Calculated properties

* Sn2Ba6OS [Fm-3m]: r²SCAN+rVV10 5p-projected electron count per Ba site in the occupied bands 5.9, barycentre of the filled part of the Ba 5p band referenced to the Fermi energy -14.46 eV, 5s-projected electron count per Sn site in the occupied bands 1.7, barycentre of the filled part of the Sn 5s band referenced to the Fermi energy -6.40 eV, 5p-projected electron count per Sn site in the occupied bands 4.2, barycentre of the filled part of the Sn 5p band referenced to the Fermi energy -1.09 eV
* TaSr2N3 [Cmcm]: r²SCAN shifted to the HSE06 gap refractive index along the a axis at 589 nm 2.57, real part of the refractive index for E ∥ b at 589 nm 2.55, RI at 589 nm (along c) 2.84
* AcMn2NaF8 [I-4]: r²SCAN+U magnitude of the Mn spin magnetic moment with spin-orbit coupling 4.18 Bohr magnetons
* Sr2PdPt3Zn4 [P-4m2]: DFT-r2SCAN unscreened free-electron (Drude) plasma energy 3.87 eV, lowest of the three principal unscreened plasma energies 3.07 eV, lowest plasmon frequency 10.82 eV, −ε1/ε2 at 633 nm 0.46, αs (opaque sample) 38 %, fraction of daylight transmitted by a 10-nm-thick film 29 %
* BiBa2SbS5 [Cmc21]: r²SCAN+rVV10 ΔHf -1.30 eV atom⁻¹
* AmLiCs2Cl6 [Fm-3m]: r²SCAN+rVV10 cesium electric field gradient (Vzz) -0.28 ×10²¹ V/m², Cs-site field-gradient asymmetry parameter 0.00, Cs quadrupolar coupling magnitude 0.023 MHz, highest zero-field quadrupole resonance frequency of the Cs nuclei 0.005 MHz, lithium electric field gradient (Vzz) 0.00 ×10²¹ V/m², chlorine electric field gradient (Vzz) 3.86 ×10²¹ V/m²
* PaCrHg2O6 [R-3]: r²SCAN+U VB1–VB2 splitting in the spin channel of the VBM 0.20 eV
* Pa2NiLiS5 [Cmc21]: DFT-r2SCAN DOS at the Fermi level 0.47 per eV per atom
* BeCsPO4 [Pnma]: DFT-r2SCAN bulk modulus B0 74 GPa
* LaSnBi [Cmcm]: r²SCAN+rVV10 bismuth electric field gradient (Vzz) -82.5 ×10²¹ V/m², Bi-site field-gradient asymmetry parameter 0.11, Bi quadrupolar coupling magnitude 842 MHz, highest zero-field quadrupole resonance frequency of the Bi nuclei 140 MHz
* La9Sb5O5 [P4/n]: r²SCAN+rVV10 5d-projected electron count per La site in the occupied bands 1.7, barycentre of the filled part of the La 5d band referenced to the Fermi energy -3.58 eV, 4f-projected electron count per La site in the occupied bands 0.2, barycentre of the filled part of the La 4f band referenced to the Fermi energy -3.43 eV, 5s-projected electron count per Sb site in the occupied bands 1.5, barycentre of the filled part of the Sb 5s band referenced to the Fermi energy -9.31 eV
* Ti2Fe4O9 [P-1]: r²SCAN+U ΔHf -2.28 eV atom⁻¹
* LaB3H12 [Fm-3c]: DFT-r2SCAN me* 30.00 m_0
* ZrI2 [P-1]: r²SCAN+rVV10 mean Bader charge on zirconium atoms 1.18 e, mean Bader charge on iodine atoms -0.59 e
* PdCuP2O7 [C2]: r²SCAN+U distance between the nearest phosphorus and oxygen atoms 1.49 Å, distance between the nearest copper and oxygen atoms 1.89 Å, distance between the nearest palladium and oxygen atoms 2.02 Å
* Sc5MgZr4 [P4/mmm]: DFT-r2SCAN d ln M/d ln V 6.73, hydrostatic bulk modulus 64.1 GPa